Calculations on the (100) surface of EuCl2 in Pnma (ending in Cl over Cl) with r²SCAN+rVV10 yield a surface energy of 0.51 J/m².
With r²SCAN, we obtain for the (10-10) surface of theta-Ni2Si in P63/mmc (ending in half a plane of Ni over NiSi) a surface energy of 2.16 J/m².
Calculations on the (001) face of Y2Fe2B2C in C2/m (terminated by Y over B) with r²SCAN yield a surface energy of 1.42 J/m².
Calculations on the (111) face of L12 HfRh3 (terminated by HfRh3 over HfRh3) with r²SCAN yield a surface energy of 2.32 J/m².